Simulation summary

| Crystal | System | Method | Remark | Result |
|---|---|---|---|---|
| the gas-phase ligand exchange GeH4 + TiCl4 → GeH3Cl + TiHCl3 | - | ωB97M-V//ωB97X-D3(BJ) | not checked against measurements | activation enthalpy at 298 K relative to the separated reactants on the singlet surface 142.0 kJ mol⁻¹ |
| the gas-phase protolysis MoOCl3 + (CH3)2NNH2 → MoO(CH3N(CH3)NH)Cl2 + HCl | - | PBE0-D3(BJ)//ωB97X-D3(BJ) | the same calculation in ωB97M-V missed its lab check on activation energies | enthalpy of the doublet transition state relative to the separated reactants at 298 K -33.6 kJ mol⁻¹ |
| the gas-phase protolysis W(CH3)5Cl + HCl → W(CH3)4Cl2 + CH4 | - | r2SCAN-D4//ωB97X-D3(BJ) | the same calculation in ωB97M-V missed its lab check on activation energies | activation enthalpy at 298 K relative to the separated reactants on the singlet surface 27.4 kJ mol⁻¹ |
| the gas-phase protolysis ZrF4 + HBr → ZrBrF3 + HF | - | PW6B95-D3(BJ)//ωB97X-D3(BJ) | the same calculation in ωB97M-V missed its lab check on activation energies; the saddle lies below the separated products | activation enthalpy at 298 K relative to the separated reactants on the singlet surface 18.1 kJ mol⁻¹ |
| the gas-phase abstraction Mo((CH3)3CN)2Cl2 + H → Mo(CH3C(CH2)(CH3)N)((CH3)3CN)Cl2 + H2 | - | PW6B95-D3(BJ)//ωB97X-D3(BJ) | the same calculation in ωB97M-V missed its lab check on activation energies | enthalpy of the doublet transition state relative to the separated reactants at 298 K 32.6 kJ mol⁻¹ |
| gas-phase ligand exchange In(CH3)3 + Si(CH3)3(N(CH3)2) → In(N(CH3)2)(CH3)2 + Si(CH3)4 | - | ωB97M-V//ωB97X-D3(BJ) | not checked against measurements | activation enthalpy at 298 K relative to the separated reactants on the singlet surface 114.4 kJ mol⁻¹ |
| gas-phase ligand-exchange reaction WCl5 + GeH4 → WHCl4 + GeH3Cl | - | r2SCAN-D4//ωB97X-D3(BJ) | not checked against measurements; strong spin-orbit coupling is left out | enthalpy of the doublet transition state relative to the separated reactants at 298 K 74.4 kJ mol⁻¹ |
| the gas-phase oxidative addition Rh(EtCp)(CO) + HF → RhH(EtCp)F(CO) | - | PBE0-D3(BJ)//ωB97X-D3(BJ) | the same calculation in ωB97M-V missed its lab check on activation energies | activation enthalpy at 298 K relative to the separated reactants on the singlet surface 7.2 kJ mol⁻¹ |
| homogeneous gas-phase protolytic reaction between W(OH)3Cl3 and H2O producing W(OH)4Cl2 and HCl | - | CCSD(T)//ωB97X-D3(BJ) | the same calculation in ωB97M-V missed its lab check on activation energies; a lower saddle may exist; its basis overbinds saddles with such heavy atoms, so the barrier is probably too low | activation enthalpy at 298 K relative to the separated reactants on the singlet surface 51.0 kJ mol⁻¹ |
| gas-phase oxidative addition Ru(Me-amd)2(CO) + CH3CH2I → Ru(Me-amd)2(C2H5)I(CO) | Me-amd: N,N'-dimethylacetamidinate | PBE0-D3(BJ)//ωB97X-D3(BJ) | the same calculation in ωB97M-V missed its lab check on activation energies; backside and radical paths weren't searched | activation enthalpy at 298 K relative to the separated reactants on the singlet surface 51.8 kJ mol⁻¹ |
| homogeneous gas-phase protolytic reaction between TiCl4 and CH3CH2OH producing Ti(CH3CH2O)Cl3 and HCl | - | CCSD(T)//ωB97X-D3(BJ) | the same calculation in ωB97M-V missed its lab check on activation energies; its basis overbinds saddles with such heavy atoms, so the barrier is probably too low | activation enthalpy at 298 K relative to the separated reactants on the singlet surface 15.5 kJ mol⁻¹ |
| the gas-phase abstraction AlH(CH3)2 + CF3 → Al(CH3)2 + CHF3 | - | r2SCAN-D4//ωB97X-D3(BJ) | the same calculation in ωB97M-V missed its lab check on activation energies | enthalpy of the doublet transition state relative to the separated reactants at 298 K -10.6 kJ mol⁻¹ |